Calculated properties

Crystal  Space group  System  Functional  Remark  Result
aqueous cleavage of the Si-O bond of Si(OH)2-O in the ring Si(OH)2O(SiH2O)4 (a cluster model of SiO2) by HO2⁻ (keeping its O-O bond)  -  3 additional explicit water molecules, 1 M etchant, associative mechanism  ωB97M-V/SMD//B3LYP-D4  this method missed its lab check  contribution of the gas-phase electronic energy to Δ‡G at T = 25 °C 33.4 kJ mol⁻¹; continuum solvation contribution to the Gibbs energy of activation at 25 °C 17.9 kJ mol⁻¹; zero-point energy contribution to the Gibbs free energy of activation at 25 °C -0.5 kJ mol⁻¹; thermal enthalpy term in the activation free energy at 25 °C -3.3 kJ mol⁻¹; −TΔ‡S (25 °C) 7.7 kJ mol⁻¹
(110)-oriented GaSb with a clean surface  -  etch step (*Sb)2GaF → the surface without it + GaF(g) (GaF leaving; once the site has reacted with 1 HF), in-plane supercell area: 1.58 nm2  r2SCAN+rVV10  not checked against measurements; a lower path may exist; it's only for a move to another site; the saddle may be that of another motion  Ea 1.67 eV; activation energy of the reverse reaction, measured from the adsorbed products 1.05 eV; Ea,overall (largest rise from any state to a later one, incl. desorption) 1.70 eV
RuAl (CsCl prototype), Σ5 (210)[001] symmetric tilt GB, Ti on Al site  -  area per solute atom of 1.19 nm²  RPBE  not checked against measurements  energy change on moving the solute from a substitutional site in bulk RuAl to the most stable segregation site -0.01 eV
amorphous oxide with a metal composition of In:Ga:Zn = 5:1:6  -  O atom (bonded to 2 In and 1 Zn; 3.28 Å from the defect) at an O vacancy with one H 2.1 Å away (charge -1; as H on metal; the missing O was bonded to 2 In and 2 Zn; the metals nearest to the vacant site are In at 1.4 Å, Zn at 2.2 Å, Zn at 2.6 Å, Zn at 2.7 Å and In at 2.7 Å)  LAK on r2SCAN geometries  such values missed their lab check; a learned potential made the glass; the structure isn't a minimum in HSE06; it may ionize in a larger cell; metals trap two of the electrons, and in HSE06 such forms are almost never as stable as charge +1  ¹⁷O QCC (C_Q) 5.00 MHz
H-passivated InN(0001) (2×2) surface with N adatoms  -  reaction Zn(C2H5)2(g) + H* → ZnC2H5* + C2H6(g) (exchange with a surface group; the molecule's C atom bonds to the surface group's H atom, and the rest of the molecule stays on the surface) at a surface N adatom, 1.30 nm² simulation cell  r2SCAN+rVV10  not checked against measurements; a barrierless path may exist; a higher saddle may lie on the way  forward barrier from an intermediate state 1.69 eV; ETS − E(separated reactants) -0.13 eV; reverse barrier height with respect to an intermediate 1.89 eV
decomposition of Si2H6* to SiH3SiH2* + H* over silicon-terminated NiSi2(111) with preadsorbed nickel (15.6 atoms/nm²)  -  periodic surface cell of 1.15 square nanometres  harmonic transition-state theory on rev-vdW-DF2  this method missed its lab check on clean surfaces' barriers; the surface itself rearranges  log10 of the reverse reaction rate per site in s⁻¹ at unit coverages and 300 °C 10.6; log10 of the reactive sticking probability at 300 °C 0.0
the third intermediate in the aqueous cleavage of the Si-N bond of Si(OSiH3)2(NH2)-NHSiH3 (a cluster model of silicon oxynitride) by two HF  -  3 further explicit waters, etchant at 1 mol/L, its parts already together, associative path; at this point: adduct  ωB97M-V/SMD//B3LYP-D4  -  WBI(Si–N_leaving) 0.45; IAO net charge q(Si) of the central atom 1.85 e; q_IAO(leaving N) -0.92 e
α-cristobalite SiO2(101) surface with 4.9 single silanol groups per nm²  -  O atom (in C4H10GaO3; bonded to 2 O) of the adsorbed product of the step O-GaEt2* + O3 → O-GaEt(OOOEt)* (earlier: GaEt3 binds at O-H and loses Et as C2H6), areal coverage of 0.61 per square nanometer  r2SCAN+rVV10  the product may have lower forms  min. O-O bond distance 1.43 angstrom; d_max(O–O) 1.44 angstrom; height relative to the topmost heavy atom of the surface before adsorption 2.3 angstrom
4H-SiC  -  (P_C–Mg_Si) defect complex, 4H polytype, charge +2, spin 3/2, on the quasi-cubic site of C and the quasi-cubic site of Si, about C3v symmetry, nucleus: Si with 4 C at 1.85 to 1.93 Å, 1.89 Å from the atom with the most spin, mean of 3 alike  r2SCAN on HSE06 geometries  the isotropic part lacks core polarization  isotropic part of the ²⁹Si hyperfine tensor 8.13 MHz; ²⁹Si anisotropic hyperfine parameter b (with A∥ = a + 2b) -0.74 MHz
WN  Pm-3m  Cd_i center  optB86b-vdW on r2SCAN geometries  not checked against measurements; it pushes an atom of W off its site  Cd defect formation energy (reference: elemental bulk Cd) 4.47 eV
unfunctionalized RuO2(110)  -  ordered monolayer of the amine C8H19N (R-NH2 → RNH2*, R = octyl), molecules packed at 5.1 per nm², 2 to a cell  r2SCAN+rVV10 on rev-vdW-DF2 geometries  this kind of calculation missed its lab check; r2SCAN+rVV10's magnetism here may be an artefact; such changes were mostly too negative; without spin, though the layer may be magnetic  ΔΦ -2.76 eV
reaction Ge(OH)3-GeH3 + NH2O⁻ (Ge-Ge cleavage, aqueous, Ge cluster model)  -  3 additional explicit water molecules, 1 M etchant, associative mechanism  ωB97M-V/SMD//B3LYP-D4  this method missed its lab check  electronic energy of the pre-reaction complex with respect to the separated reactants -71.5 kJ mol⁻¹; relative electronic energy of TS1 (Ge–O bond forming, separated reactants = 0) -55.2 kJ mol⁻¹; electronic energy change from the separated reactants to the first intermediate (adduct) -73.8 kJ mol⁻¹; relative electronic energy of TS2 (Ge–Ge scission, separated reactants = 0) 0.8 kJ mol⁻¹; electronic energy of IM2 (bond cleaved, new group attached to the centre) with respect to the isolated reactants -8.8 kJ mol⁻¹; electronic energy of the hydrogen-transfer transition state (TS3) referenced to the infinitely separated reactants 26.0 kJ mol⁻¹
Nb2N  P-31m  Os migration by the vacancy mechanism, on Nb's site, paired with a vacancy of Nb, rich limits set by the pure elements or spontaneous vacancies, ignoring other compounds  optB86b-vdW on r2SCAN geometries  the same calculation in r2SCAN missed its lab check; diffusion in real samples may be far faster  Nb-rich activation energy for diffusion via equilibrium vacancies 5.69 eV; N-rich activation energy for diffusion via equilibrium vacancies 4.11 eV
Al3Pt2  P-3m1  free-standing 0.21 nm thick (01-12) film, 3-layer slab  RPBE on rescaled r2SCAN geometries  -  density of states at the Fermi level 0.410 states/(eV atom)
reactant complex of the gas-phase protolysis Al(CH3CH(CH3)O)(CH3)2 + CH3SH → Al(CH3S)(CH3)2 + CH3CH(CH3)OH  -  S = 0  ωB97X-D3(BJ)  -  d(Al–O) for the bond broken by the reaction 1.73 angstrom; Mayer bond order of the reaction's scissile Al–O bond 1.02; d(H–S) for the bond broken by the reaction 1.34 angstrom; Mayer bond order of the reaction's scissile H–S bond 0.94; d(Al–S) for the bond formed by the reaction 2.52 angstrom; Mayer bond order of the new Al–S bond made by the reaction 0.43
clean GaP(110) slab  -  reaction Bi(CH3)3(g) → Bi(CH3)2* + CH3* (dissociative adsorption; Bi(CH3)2 goes to the P atom and CH3 to the Ga atom) at two bonded surface atoms (bare Ga and bare P), computational cell spanning 1.25 nm^2  RPBE//r2SCAN+rVV10  not checked against measurements  energy change on reactant adsorption (adsorbed minus separated) -0.01 eV; final-state energy referenced to the separated reactants -0.33 eV